First-principles data

PBE+D3(BJ)-ATM gives W2SeTe3 in P3m1 (at 4 GPa) a mean atomic volume of 21.9 Å3/atom.
EAM (force field) gives Ni₂Al₅ in No. 139 a mean atomic volume of 13.4 Å3/atom.